Simulation summary

harmonic transition-state theory on RPBE//rev-vdW-DF2 predicts that the reaction Rh(hfac)(a) + O(a) → Rh(CF3C(O)CC(CF3)O)(a) + OH(a) on Rh(100) (hfac: hexafluoroacetylacetonate) (remark: a bond is so stretched that an adsorbate may be little more than its pieces; a ligand is bound by another atom than usual; the barrier may be too low, as DFT didn't follow the whole path) has a log10 of the reverse rate coefficient in s⁻¹ per surface site at 300 °C, for unit coverages of the reacting species of 0.7.